Computed values

r2SCAN meta-GGA predicts that hexagonal LaPtPdIn (P$\bar{6}$m2) has a cell parameter a of 4.645 Å, a lattice constant c of 9.452 Å, a mass density of 10.44 g/cm³, a mean nearest-neighbour (NN) spacing of 2.857 Å and a min. internuclear distance of 2.763 Å.